According to MACE-MPA-0 (machine-learned potential), α-trisilicon tetranitride ((0001) biaxial strain, ε = -2.4%) has an elastic strain energy of 17.70 meV/atom and a mean in-plane stress σ_∥ (positive = tensile) of -11.29 GPa.

At the PBE+U level, Cr3YBaO7 (Cmm2, No. 35) shows a heat of formation of -2.54 eV atom⁻¹.

At the MACE-MPA-0 (machine-learned potential) level, AgCsGe2Cl6 (P4/mmm, No. 123) shows a lowest zone-centre optic mode frequency (negative when imaginary) of -114.5 cm-1.

At the HSEsol level, a free-standing 2D crystal of Sn2Ge2SSe3 (biaxial strain ε_∥ = +1%) shows a computed band-gap energy of 1.45 eV.